First-principles data

monoclinic Ni6Rh3ScY2 [No. 12] was studied in DFT (PBEsol), where its excess enthalpy over a mechanical mixture of P4/mmm ScRhNi2 and P4/mmm YRhNi2 equals 6.060 meV per atom, its isotropic Poisson ratio (VRH) equals 0.322, its longitudinal wave velocity of the polycrystalline aggregate equals 5.274 km s⁻¹, its vt (polycrystal) equals 2.702 km s⁻¹ and its elastic-constant Debye temperature TD equals 374.0 K.